Computed values

Task: estimate the LAK on r²SCAN geometries result for a Ga atom (neighbours O at 1.84, 1.86, 1.86, 1.94 and 2.10 Å; nearest metal Ga at 2.87 Å; 4.7 Å from the defect) at an O vacancy holding one H (charge 0; as H on metal; the missing O was bonded to 3 Ga; nearest metals Ga at 1.4 Å, Ga at 1.8 Å, Ga at 2.6 Å, Ga at 3.4 Å and Ga at 3.5 Å) in amorphous Ga2O3 (remark: a learned potential made the glass; this form is never the stable one in HSE06).
Answer: Ns↑ − Ns↓ in the atom's PAW sphere 0.003 electrons, p component of the local spin magnetization in the PAW sphere 0.004 electrons and d-projected spin population within the atomic PAW sphere 0.001 electrons

Q: What does LAK on r²SCAN geometries give for an In atom (neighbours O at 2.15, 2.17, 2.17, 2.19, 2.20 and 2.26 Å; nearest metal Ga at 3.02 Å; 5.28 Å from the defect) at an O vacancy (charge +1; the missing O was bonded to 3 In; nearest metals In at 1.7 Å, In at 2.1 Å, In at 2.7 Å, In at 3.0 Å and In at 3.5 Å) in amorphous In-Ga-Zn oxide (In:Ga:Zn = 10:1:1) (remark: a learned potential made the glass; the structure isn't a minimum in HSE06; this form is never the stable one in HSE06)?
A: The Ns↑ − Ns↓ in the atom's PAW sphere is 0.001 electrons, the p component of the local spin magnetization in the PAW sphere is 0.002 electrons and the d-projected spin population within the atomic PAW sphere is 0.001 electrons.